Q: What does r²SCAN give for Nb replacing Hf paired with an O vacancy defect in baddeleyite-type HfO<sub>2</sub> (charge state +1, at the O site coordinated by 4 Hf at 2.14–2.25 Å) (remark: the vacancy's electrons may be shared out unevenly)?
A: The Bader charge of Hf (one atom 3.7 Å from the defect's centre) is 2.65 e, the Bader charge of Hf (one atom 3.8 Å from the defect's centre) is 2.66 e and the Bader charge of O (one atom 3.8 Å from the defect's centre) is -1.30 e.